Relaxed structures from a DFT study of interstitial O near the interface of monoclinic HfO2(001) on amorphous SiO2

They can include metastable forms and reference structures, such as a clean host or a free molecule. Learned potentials proposed many of the starting structures, and made any amorphous part.

A periodic cell (Hf50O179Si39, charge -2), relaxed in r2SCAN:
268
Lattice="11.4649 0 0 0.1224 11.5557 0 0 0 26.6217" pbc="T T T"
O 0.557 4.069 0.043
O 10.558 1.812 0.075
O 2.914 8.614 0.119
O 7.959 8.823 0.095
O 3.497 11.291 0.089
O 1.175 6.724 0.169
O 6.16 4.149 0.266
O 2.808 2.273 0.478
O 9.685 5.291 0.512
O 0.619 9.312 0.502
O 7.477 0.182 0.687
O 5.461 6.938 0.823
Hf 5.686 11.361 0.774
Hf 3.544 6.758 1.03
Hf 10.028 9.017 0.963
Hf 0.826 2.225 1.223
Hf 7.773 4.494 1.2
Hf 9.159 0.808 1.381
Hf 4.766 3.17 1.391
Hf 0.162 5.584 1.582
Hf 2.49 10.077 1.596
O 8.351 2.701 1.732
O 3.621 4.845 1.734
Hf 6.849 7.957 1.669
O 1.258 0.311 1.761
O 5.832 9.64 1.864
O 10.661 7.357 1.972
O 10.17 10.691 2.343
O 5.529 1.427 2.358
O 7.803 6.146 2.422
O 0.95 3.772 2.53
O 3.355 8.34 2.611
O 10.864 1.752 2.714
O 8.645 8.677 2.692
O 6.328 4.003 2.787
O 1.744 6.275 2.775
O 3.943 10.946 2.776
O 3.591 2.828 3.239
O 10.387 5.141 3.224
O 8.308 0.661 3.284
O 1.281 9.731 3.255
O 6.012 7.561 3.537
Hf 0.256 0.009 3.639
Hf 7.176 2.294 3.695
Hf 2.654 4.592 3.697
Hf 9.506 6.985 3.706
Hf 4.982 9.291 3.902
Hf 8.721 10.346 4.03
Hf 4.029 1.003 4.052
Hf 10.881 3.362 4.147
Hf 1.801 7.929 4.136
Hf 6.361 5.641 4.179
O 6.703 10.365 4.208
O 1.966 0.775 4.404
O 4.342 5.416 4.429
O 8.879 3.104 4.462
O 11.236 7.566 4.55
O 5.896 1.345 5.038
O 10.593 10.585 4.985
O 1.337 3.627 5.09
O 8.257 5.966 5.064
O 3.619 8.21 5.174
O 11.174 1.495 5.316
O 6.629 3.759 5.352
O 2.085 6.057 5.393
O 8.95 8.471 5.353
O 4.359 10.773 5.366
O 3.607 2.027 5.91
O 10.518 4.396 5.942
O 1.379 8.979 5.909
O 8.331 11.321 5.875
O 6.033 8.833 5.969
O 6.004 6.337 6.111
Hf 1.616 1.718 6.284
Hf 8.485 4.142 6.332
Hf 10.865 8.623 6.343
Hf 6.382 10.843 6.292
Hf 3.969 6.351 6.377
Hf 9.919 0.454 6.672
Hf 5.336 2.719 6.696
Hf 7.513 7.633 6.725
Hf 3.151 9.641 6.743
Hf 0.797 5.063 6.766
O 8.96 2.287 7.108
O 4.307 4.484 7.104
O 2.151 11.436 7.053
O 11.353 6.847 7.211
O 10.898 10.323 7.534
O 6.196 1.029 7.654
O 1.659 3.343 7.707
O 8.54 5.702 7.737
O 3.995 7.931 7.809
O 7.34 9.605 7.793
O 0.101 1.299 7.93
O 6.989 3.652 7.956
O 2.442 5.91 8.034
O 9.428 8.169 8.046
O 4.795 10.466 7.966
O 8.846 0.14 8.511
O 4.282 2.425 8.548
O 1.976 9.28 8.485
O 11.144 4.692 8.592
O 6.604 7.098 8.601
Hf 1.014 11.066 8.848
Hf 7.881 1.891 8.865
Hf 3.313 4.196 8.951
Hf 10.212 6.503 9.033
Hf 5.677 8.863 9.019
Hf 4.685 0.587 9.276
Hf 0.14 2.889 9.342
Hf 7.102 5.247 9.321
Hf 9.058 9.826 9.268
Hf 2.473 7.551 9.428
O 2.679 0.202 9.685
O 5.093 4.951 9.822
O 9.616 2.434 9.868
O 0.511 7.103 9.901
O 11.07 10.108 10.09
O 6.566 0.845 10.23
O 7.339 9.165 10.186
O 1.998 3.159 10.293
O 8.922 5.318 10.307
O 4.386 7.763 10.424
O 0.43 0.961 10.505
O 7.281 3.313 10.492
O 2.813 5.585 10.616
O 5.13 10.265 10.573
O 9.659 7.782 10.816
O 4.285 1.614 11.07
O 2.041 8.9 11.08
O 8.846 10.978 11.105
O 11.232 3.882 11.24
Hf 2.272 1.2 11.498
Hf 9.176 3.656 11.535
Hf 4.71 5.944 11.588
O 6.702 6.235 11.561
Hf 6.11 2.189 11.747
Hf 11.516 8.24 11.675
Hf 10.664 11.518 11.719
Hf 7.045 10.379 11.794
Hf 3.765 9.504 11.89
Hf 1.531 4.594 11.998
O 4.986 3.859 12.445
O 3.011 11.193 12.424
O 1.435 6.879 12.516
Hf 8.396 7.082 12.468
O 10.972 9.858 12.649
O 9.601 1.645 12.764
O 2.51 2.896 12.836
O 7.713 8.873 12.787
O 7.156 0.688 12.907
O 7.592 3.098 13.009
O 9.363 4.986 13.04
O 3.941 7.789 13.029
O 0.611 0.638 13.096
O 3.284 5.425 13.239
O 5.404 10.48 13.166
O 10.487 7.125 13.29
Si 3.977 3.115 13.504
O 4.748 1.612 13.613
Si 8.224 1.73 13.616
Si 2.674 6.9 13.555
O 0.476 4.801 13.655
Si 10.582 5.596 13.943
O 1.529 9.79 14.234
Si 4.968 0.071 14.258
Si 0.73 11.25 14.393
O 8.068 6.812 14.465
O 3.896 3.571 15.016
O 2.223 7.372 15.05
O 10.692 10.976 15.01
O 3.852 11.098 15.11
O 8.168 1.706 15.248
O 6.08 0.263 15.412
O 10.381 5.329 15.548
Si 1.54 8.77 15.506
O 8.885 9.08 15.646
O 1.392 0.372 15.682
Si 8.204 7.602 15.834
O 11.463 8.616 15.951
Si 10.295 9.754 16.003
Si 6.868 1.406 16.212
Si 2.785 11.122 16.293
O 5.979 2.76 16.438
Si 4.584 3.6 16.457
O 6.742 7.778 16.487
O 2.374 9.578 16.656
O 4.766 5.168 16.796
O 9.035 6.86 17.049
Si 10.255 5.808 17.079
O 3.492 2.96 17.457
O 10.251 10.349 17.497
O 3.271 0.305 17.589
O 0.168 6.519 17.556
O 7.214 0.801 17.678
O 4.538 7.731 17.697
Si 6.056 8.331 17.816
O 6.316 9.918 17.844
Si 4.2 6.157 17.948
O 10.026 4.651 18.242
O 2.626 5.966 18.152
Si 3.029 1.712 18.353
O 1.464 1.802 18.719
Si 7.034 11.102 18.684
Si 1.202 6.359 18.774
Si 10.066 10.601 19.063
O 6.613 7.76 19.244
O 4.986 5.683 19.279
O 8.465 10.7 19.356
O 10.736 0.395 19.453
O 1.327 7.733 19.598
O 3.967 1.754 19.655
Si 10.708 4.39 19.719
O 0.655 5.187 19.748
O 5.946 11.414 19.838
Si 0.368 1.495 19.875
O 10.752 9.403 19.924
O 10.987 2.846 20.069
Si 6.132 6.471 20.093
O 7.388 5.505 20.339
O 1.826 10.146 20.431
Si 0.74 8.93 20.483
Si 4.819 0.82 20.653
O 9.796 4.912 20.951
O 1.188 1.012 21.208
O 3.688 0.014 21.526
O 5.835 1.754 21.478
O 5.457 6.847 21.525
Si 8.326 5.051 21.576
Si 2.209 11.248 21.575
O 5.218 4.217 21.991
O 0.598 8.472 22.034
O 7.747 3.62 22.14
Si 6.245 3.022 22.374
Si 5.035 5.712 22.604
O 8.3 6.218 22.717
O 1.744 10.605 23.006
O 3.551 5.856 23.15
Si 0.779 9.323 23.404
O 6.082 2.469 23.891
O 6.021 5.811 23.879
O 10.791 9.792 23.901
Si 7.398 6.613 24.029
O 10.166 0.68 24.295
O 7.096 8.171 24.269
O 11.296 2.951 24.397
O 1.721 4.689 24.36
O 8.297 10.396 24.469
O 3.58 1.393 24.578
Si 3.232 5.169 24.602
O 1.385 8.42 24.593
O 10.705 5.46 24.732
Si 9.829 10.746 24.772
Si 4.839 2.409 24.915
O 4.151 3.863 24.9
Si 0.348 4.338 25.062
Si 11.151 1.57 25.182
O 8.158 6.022 25.334
Si 7.283 9.428 25.308
O 1.177 0.995 25.61
O 5.962 10.222 25.725
O 3.477 6.193 25.762
Si 9.719 6.209 25.773
Si 2.799 1.049 25.967
O 10.163 7.724 25.959
Si 1.415 8.217 26.202
O 5.256 1.808 26.374
O 10.004 10.749 26.378

A periodic cell (Hf50O179Si39, charge +2), relaxed in r2SCAN:
268
Lattice="11.4649 0 0 0.1224 11.5557 0 0 0 26.6217" pbc="T T T"
O 0.541 4.074 0.048
O 10.491 1.833 0.104
O 2.892 8.64 0.09
O 7.951 8.84 0.122
O 3.453 11.318 0.1
O 1.189 6.73 0.207
O 6.15 4.16 0.313
O 2.79 2.289 0.526
O 9.647 5.29 0.534
O 0.599 9.303 0.51
O 7.455 0.258 0.622
O 5.486 7.015 0.744
Hf 5.685 11.397 0.67
Hf 3.575 6.781 0.919
Hf 10.009 9.01 0.965
Hf 0.786 2.225 1.21
Hf 7.765 4.487 1.238
Hf 9.132 0.775 1.391
Hf 4.721 3.188 1.378
Hf 2.412 10.091 1.543
Hf 0.145 5.575 1.565
Hf 6.839 7.994 1.677
O 1.191 0.302 1.785
O 8.306 2.679 1.825
O 3.621 4.909 1.766
O 5.878 9.736 1.917
O 10.641 7.345 2.011
O 5.479 1.452 2.386
O 10.136 10.686 2.412
O 0.924 3.766 2.542
O 7.758 6.16 2.477
O 3.299 8.349 2.577
O 10.819 1.741 2.745
O 8.626 8.662 2.746
O 6.304 4.024 2.833
O 1.666 6.264 2.842
O 3.86 10.96 2.789
O 3.546 2.85 3.239
O 10.33 5.097 3.233
O 8.132 0.536 3.288
O 1.25 9.724 3.279
O 5.887 7.569 3.496
Hf 0.334 11.541 3.645
Hf 7.143 2.28 3.667
Hf 2.629 4.615 3.687
Hf 9.515 6.952 3.694
Hf 4.849 9.349 3.749
Hf 3.972 1.047 4.022
Hf 10.87 3.34 4.138
Hf 1.786 7.926 4.118
Hf 8.668 10.295 4.098
Hf 6.326 5.686 4.159
O 1.94 0.783 4.415
O 8.864 3.001 4.517
O 4.337 5.379 4.505
O 6.664 10.009 4.512
O 11.239 7.54 4.574
O 5.879 1.283 5.069
O 1.312 3.623 5.105
O 8.242 5.872 5.133
O 10.545 10.52 5.063
O 3.66 8.239 5.181
O 11.148 1.441 5.351
O 6.601 3.76 5.396
O 2.078 6.064 5.435
O 8.955 8.334 5.415
O 4.372 10.727 5.36
O 3.602 2.043 5.914
O 1.368 8.961 5.927
O 8.29 11.304 5.949
O 10.506 4.353 5.975
O 5.989 6.63 6.059
Hf 1.596 1.727 6.274
Hf 8.495 3.99 6.332
Hf 10.872 8.597 6.334
Hf 6.287 11.046 6.299
Hf 3.94 6.351 6.369
Hf 9.926 0.387 6.717
Hf 5.311 2.764 6.723
Hf 3.113 9.656 6.737
Hf 0.784 5.041 6.775
Hf 7.799 7.188 6.775
O 6.674 9.02 7.056
O 2.125 11.429 7.052
O 8.975 2.195 7.157
O 4.39 4.548 7.176
O 11.316 6.833 7.253
O 6.202 1.084 7.698
O 1.661 3.343 7.721
O 10.859 10.235 7.667
O 8.612 5.585 7.796
O 4.028 7.942 7.806
O 4.744 10.492 7.933
O 0.107 1.272 7.961
O 7.021 3.616 8.01
O 2.447 5.918 8.061
O 9.336 8.133 8.094
O 7.239 9.928 8.082
O 2.005 9.273 8.52
O 8.89 0.087 8.62
O 4.252 2.421 8.552
O 11.173 4.685 8.644
O 6.667 7.003 8.674
Hf 7.926 1.861 8.906
Hf 1.085 11.09 8.877
Hf 3.315 4.202 8.987
Hf 5.589 8.732 8.968
Hf 10.273 6.476 9.082
Hf 4.68 0.591 9.273
Hf 0.183 2.868 9.374
Hf 7.081 5.178 9.447
Hf 9.38 9.792 9.367
Hf 2.481 7.536 9.466
O 2.709 0.217 9.69
O 9.649 2.439 9.886
O 5.096 4.846 9.906
O 0.544 7.094 9.955
O 11.214 10.1 10.195
O 6.603 0.783 10.288
O 2.031 3.147 10.323
O 7.425 9 10.289
O 8.959 5.382 10.448
O 4.432 7.728 10.425
O 0.459 0.951 10.545
O 7.351 3.256 10.539
O 5.182 10.235 10.511
O 2.844 5.584 10.664
O 9.734 7.862 10.795
O 4.346 1.605 11.081
O 2.126 8.857 11.135
O 8.917 10.887 11.172
O 11.262 3.853 11.275
Hf 2.317 1.177 11.545
O 6.718 6.024 11.544
Hf 9.248 3.582 11.598
Hf 6.968 10.696 11.627
Hf 4.704 5.886 11.683
O 7.34 8.657 11.731
Hf 6.116 2.274 11.819
Hf 0.148 8.239 11.76
Hf 10.732 11.525 11.836
Hf 3.87 9.44 11.92
Hf 1.575 4.563 12.053
Hf 8.521 6.855 12.263
O 3.129 11.148 12.394
O 4.985 3.832 12.567
O 1.485 6.863 12.589
O 10.982 9.834 12.712
O 9.629 1.661 12.813
O 7.199 0.745 12.907
O 2.534 2.854 12.857
O 4.019 7.7 13.031
O 0.725 0.633 13.09
O 7.629 3.126 13.069
O 9.344 4.991 13.078
O 5.559 10.462 13.147
O 10.526 7.057 13.204
O 3.287 5.383 13.312
O 4.756 1.543 13.642
Si 3.968 3.036 13.607
Si 2.721 6.878 13.633
Si 8.255 1.765 13.7
O 0.479 4.737 13.664
Si 10.62 5.571 13.96
O 7.999 7.245 14.135
O 1.606 9.822 14.245
Si 5.048 0.009 14.302
Si 0.881 11.31 14.449
O 10.836 11.11 15.046
O 3.813 3.457 15.105
O 2.273 7.417 15.091
O 3.985 10.897 15.122
O 8.2 1.72 15.31
O 6.17 0.258 15.413
O 10.388 5.355 15.534
Si 1.567 8.815 15.54
O 8.922 9.28 15.472
O 1.625 0.459 15.635
Si 8.195 7.823 15.643
O 11.464 8.683 15.886
Si 10.336 9.864 15.981
Si 6.881 1.414 16.282
O 6.742 7.935 16.314
Si 2.927 11.117 16.32
O 5.976 2.762 16.425
Si 4.574 3.597 16.519
O 4.745 5.186 16.724
O 2.36 9.632 16.707
O 9.03 7 16.791
Si 10.222 5.931 17.044
O 3.46 0.351 17.547
O 0.124 6.648 17.529
O 10.219 10.378 17.485
O 3.53 3.007 17.581
O 4.569 7.737 17.594
O 7.18 0.814 17.743
Si 6.081 8.337 17.73
O 6.317 9.922 17.848
Si 4.18 6.183 17.886
O 2.596 6.041 18.054
O 9.948 4.8 18.205
Si 3.08 1.695 18.396
O 1.499 1.662 18.678
Si 1.188 6.426 18.73
Si 7.01 11.087 18.736
O 6.669 7.672 19.102
Si 10.049 10.607 19.07
O 4.955 5.683 19.212
O 8.452 10.687 19.372
O 10.711 0.399 19.462
Si 10.689 4.433 19.647
O 1.351 7.766 19.597
O 3.969 1.724 19.722
O 0.633 5.233 19.664
Si 0.368 1.494 19.835
O 11.016 2.878 19.891
O 10.744 9.391 19.887
O 5.916 11.358 19.888
Si 6.14 6.434 20.01
O 7.377 5.453 20.298
Si 0.728 8.95 20.479
O 1.796 10.18 20.452
Si 4.809 0.778 20.718
O 9.796 4.879 20.92
O 1.161 1.055 21.205
O 5.468 6.827 21.445
O 5.848 1.7 21.527
Si 8.324 5.02 21.538
O 3.655 0.013 21.595
Si 2.166 11.283 21.597
O 5.228 4.192 21.964
O 0.55 8.497 22.032
O 7.755 3.598 22.135
Si 6.256 3.003 22.366
Si 5.038 5.703 22.532
O 8.294 6.192 22.685
O 1.671 10.643 23.03
O 3.546 5.819 23.085
Si 0.736 9.337 23.4
O 5.994 5.833 23.836
O 6.071 2.492 23.906
Si 7.391 6.593 23.985
O 10.759 9.776 23.97
O 10.14 0.683 24.33
O 7.124 8.157 24.265
O 11.248 2.973 24.41
O 1.713 4.686 24.359
Si 3.229 5.17 24.541
O 8.269 10.42 24.517
O 3.541 1.423 24.591
O 1.345 8.407 24.584
O 10.709 5.489 24.759
Si 9.804 10.755 24.805
Si 4.818 2.43 24.898
O 4.137 3.884 24.953
Si 0.338 4.35 25.054
Si 11.096 1.603 25.201
O 8.137 6.008 25.314
Si 7.276 9.401 25.298
O 1.131 1.072 25.693
O 3.466 6.223 25.692
O 5.937 10.172 25.738
Si 9.681 6.198 25.773
Si 2.769 1.089 25.978
O 10.142 7.706 26.018
Si 1.392 8.212 26.179
O 5.223 1.822 26.376
O 9.975 10.763 26.432

A periodic cell (Hf50O179Si39, charge +1, net moment 1 μB), relaxed in r2SCAN:
268
Lattice="11.4649 0 0 0.1224 11.5557 0 0 0 26.6217" pbc="T T T"
O 10.504 1.823 0.109
O 0.545 4.068 0.054
O 2.892 8.626 0.106
O 7.946 8.821 0.125
O 3.463 11.307 0.102
O 1.177 6.725 0.195
O 6.165 4.149 0.309
O 2.799 2.28 0.526
O 9.653 5.288 0.526
O 0.602 9.303 0.517
O 7.464 0.231 0.652
Hf 5.69 11.387 0.701
O 5.457 6.988 0.811
Hf 3.541 6.762 0.968
Hf 10.01 9.008 0.975
Hf 0.797 2.217 1.219
Hf 7.776 4.474 1.242
Hf 9.142 0.774 1.409
Hf 4.742 3.175 1.391
Hf 0.146 5.572 1.572
Hf 2.429 10.083 1.56
Hf 6.838 7.978 1.693
O 1.207 0.298 1.784
O 8.319 2.671 1.818
O 3.616 4.869 1.755
O 5.877 9.717 1.919
O 10.642 7.341 2.003
O 5.497 1.432 2.39
O 10.148 10.679 2.408
O 0.928 3.762 2.544
O 7.765 6.148 2.472
O 3.318 8.346 2.592
O 10.833 1.736 2.745
O 8.632 8.662 2.742
O 6.307 4.005 2.827
O 1.701 6.266 2.808
O 3.879 10.953 2.796
O 10.344 5.103 3.233
O 8.177 0.552 3.318
O 3.57 2.835 3.256
O 1.262 9.719 3.279
O 5.938 7.582 3.547
Hf 7.147 2.271 3.694
Hf 2.633 4.596 3.687
Hf 9.514 6.956 3.701
Hf 0.351 11.54 3.652
Hf 4.874 9.348 3.781
Hf 4.002 1.027 4.051
Hf 10.873 3.34 4.146
Hf 1.798 7.918 4.126
Hf 8.681 10.292 4.109
Hf 6.326 5.663 4.163
O 1.954 0.771 4.418
O 8.869 3.029 4.506
O 4.327 5.394 4.469
O 6.681 10.065 4.487
O 11.243 7.543 4.562
O 5.895 1.287 5.08
O 1.321 3.62 5.105
O 8.244 5.898 5.126
O 10.569 10.531 5.056
O 3.67 8.226 5.186
O 11.161 1.456 5.342
O 6.608 3.755 5.384
O 2.072 6.061 5.419
O 8.958 8.357 5.399
O 4.396 10.713 5.379
O 3.607 2.022 5.925
O 1.374 8.953 5.922
O 10.511 4.361 5.973
O 8.32 11.252 5.998
O 5.982 6.48 6.08
Hf 1.606 1.723 6.279
Hf 8.492 4.026 6.334
Hf 10.871 8.609 6.332
Hf 3.94 6.341 6.373
Hf 6.341 10.929 6.392
Hf 9.945 0.411 6.718
Hf 5.328 2.734 6.715
Hf 3.121 9.651 6.741
Hf 0.786 5.049 6.776
Hf 7.743 7.252 6.762
O 6.459 8.885 6.882
O 2.112 11.42 7.044
O 8.961 2.213 7.128
O 4.354 4.511 7.141
O 11.313 6.843 7.241
O 6.216 1.066 7.702
O 1.662 3.348 7.719
O 10.858 10.241 7.651
O 8.604 5.606 7.794
O 4.014 7.934 7.811
O 4.711 10.508 7.949
O 0.123 1.288 7.951
O 7.015 3.624 7.997
O 2.447 5.917 8.047
O 9.324 8.152 8.075
O 7.269 10.077 8.377
O 1.995 9.278 8.514
O 9.008 0.176 8.64
O 4.268 2.418 8.554
O 11.177 4.701 8.641
O 6.679 7.011 8.674
Hf 7.926 1.873 8.895
Hf 5.655 8.771 8.912
Hf 1.07 11.085 8.876
Hf 3.322 4.196 8.968
Hf 10.264 6.497 9.066
Hf 4.688 0.586 9.277
Hf 9.29 9.825 9.329
Hf 0.186 2.88 9.365
Hf 7.094 5.188 9.43
Hf 2.501 7.545 9.449
O 2.701 0.224 9.69
O 9.649 2.49 9.865
O 5.098 4.869 9.876
O 0.545 7.11 9.93
O 11.187 10.111 10.185
O 6.607 0.806 10.292
O 2.036 3.153 10.318
O 4.437 7.741 10.423
O 7.402 8.945 10.397
O 0.449 0.966 10.536
O 7.349 3.27 10.531
O 8.964 5.39 10.45
O 5.182 10.252 10.511
O 2.842 5.59 10.641
O 9.726 7.855 10.785
O 4.34 1.604 11.089
O 2.116 8.879 11.114
O 8.889 10.896 11.153
O 11.268 3.86 11.277
Hf 2.309 1.181 11.536
O 6.721 6.029 11.529
Hf 9.25 3.592 11.589
Hf 4.706 5.922 11.642
Hf 6.948 10.683 11.625
Hf 0.136 8.257 11.722
Hf 6.117 2.28 11.806
Hf 10.715 11.514 11.8
O 7.349 8.649 11.854
Hf 3.858 9.451 11.897
Hf 1.58 4.575 12.033
Hf 8.522 6.853 12.258
O 3.115 11.157 12.398
O 4.981 3.84 12.542
O 1.481 6.883 12.56
O 10.967 9.839 12.706
O 9.619 1.66 12.792
O 7.186 0.745 12.907
O 2.528 2.865 12.855
O 4.008 7.734 13.032
O 0.699 0.632 13.079
O 7.624 3.131 13.063
O 9.359 4.985 13.082
O 5.54 10.472 13.148
O 10.525 7.069 13.194
O 3.292 5.407 13.282
O 4.747 1.558 13.649
Si 3.969 3.054 13.586
Si 2.713 6.895 13.607
Si 8.248 1.765 13.681
O 0.5 4.763 13.661
Si 10.633 5.585 13.948
O 8.004 7.194 14.158
O 1.588 9.821 14.236
Si 5.031 0.021 14.293
Si 0.853 11.305 14.43
O 10.815 11.096 15.046
O 3.833 3.5 15.082
O 2.259 7.412 15.075
O 3.968 10.913 15.121
O 8.194 1.716 15.296
O 6.152 0.258 15.413
O 10.406 5.373 15.53
Si 1.553 8.808 15.522
O 8.906 9.257 15.484
O 1.593 0.452 15.627
Si 8.186 7.794 15.649
O 11.452 8.666 15.877
Si 10.324 9.845 15.974
Si 6.878 1.413 16.266
O 6.734 7.917 16.326
Si 2.899 11.114 16.307
O 5.976 2.762 16.427
Si 4.577 3.602 16.503
O 4.754 5.184 16.75
O 2.343 9.624 16.693
O 9.015 6.98 16.812
Si 10.221 5.926 17.04
O 3.42 0.338 17.549
O 3.519 2.996 17.548
O 10.219 10.354 17.485
O 0.108 6.657 17.55
O 4.559 7.739 17.604
O 7.186 0.811 17.729
Si 6.074 8.334 17.734
O 6.317 9.919 17.849
Si 4.17 6.184 17.894
O 2.584 6.039 18.049
O 9.955 4.781 18.195
Si 3.068 1.697 18.38
O 1.489 1.692 18.678
Si 1.181 6.421 18.736
Si 7.014 11.09 18.725
O 6.652 7.676 19.116
Si 10.051 10.6 19.064
O 4.926 5.696 19.236
O 10.716 0.394 19.446
O 8.453 10.689 19.368
Si 10.683 4.426 19.643
O 1.35 7.755 19.612
O 3.966 1.73 19.701
O 0.632 5.22 19.665
Si 0.362 1.496 19.832
O 10.997 2.872 19.908
O 10.745 9.392 19.896
O 5.92 11.371 19.878
Si 6.122 6.44 20.024
O 7.358 5.452 20.296
O 1.798 10.175 20.448
Si 0.729 8.947 20.486
Si 4.807 0.789 20.701
O 9.782 4.888 20.906
O 1.157 1.051 21.198
O 5.839 1.715 21.514
Si 8.313 5.026 21.533
O 5.463 6.832 21.465
O 3.654 0.019 21.578
Si 2.167 11.283 21.591
O 5.219 4.198 21.977
O 0.558 8.497 22.038
O 7.748 3.603 22.133
Si 6.249 3.007 22.37
Si 5.035 5.707 22.554
O 8.289 6.203 22.672
O 1.678 10.645 23.024
O 3.549 5.831 23.114
Si 0.742 9.341 23.407
O 6.005 5.829 23.845
O 6.075 2.479 23.903
Si 7.398 6.599 23.985
O 10.761 9.782 23.96
O 10.142 0.681 24.334
O 7.119 8.16 24.265
O 11.249 2.969 24.417
O 1.727 4.663 24.369
O 8.273 10.412 24.52
O 3.551 1.417 24.598
Si 3.236 5.166 24.569
O 1.354 8.42 24.591
O 10.725 5.489 24.757
Si 9.807 10.751 24.809
Si 4.828 2.421 24.909
O 4.155 3.879 24.949
Si 0.345 4.344 25.063
Si 11.104 1.596 25.208
O 8.155 6.01 25.299
Si 7.276 9.399 25.31
O 1.141 1.06 25.684
O 3.468 6.21 25.725
O 5.942 10.175 25.745
Si 9.694 6.203 25.772
Si 2.778 1.078 25.984
O 10.147 7.714 26.007
Si 1.393 8.213 26.189
O 5.238 1.812 26.381
O 9.981 10.755 26.43
